Calculated properties

Formula, Symmetry, Case, Method, Result
Ti₄In₂CO, P3̄m1, -, DFT (PBEsol), density of states within about 0.2 eV of the Fermi level 0.549 states/eV per atom
Si₃C₅, P4̄3m, -0.75% biaxial strain in the (001) plane, WC, "energy relative to the unstrained cell 2.106 meV/atom; mean in-plane stress, positive in tension -4.013 GPa"
Co3InSnS2, R-3m, -1.5% biaxial strain in the (11-20) plane, rev-vdW-DF2, "energy relative to the unstrained cell 5.053 meV/atom; mean in-plane stress, positive in tension -3.449 GPa"
HfN, P6₃/mmc, -0.8% uniaxial strain along [0001], DFT (PBE), lowest optical phonon at the zone centre (negative if imaginary) 137.2 cm⁻¹
Mg₂ZrTiO₆, Amm2, -, SevenNet-l3i5 (machine-learned potential), lowest optical phonon at the zone centre (negative if imaginary) -114.9 cm⁻¹
hcp Ag, P63/mmc, -, WC, density of states within about 0.2 eV of the Fermi level 0.290 states/eV per atom; mean Fermi velocity 12.88 10⁵ m/s
AgNiZn, P6̄2m, -, r2SCAN meta-GGA, volume 14.2 Å³/atom
Sn2Si3, Cm, +1% biaxial strain in the (001) plane, DFT-LDA, "energy relative to the unstrained cell 1.922 meV/atom; mean in-plane stress, positive in tension 1.208 GPa"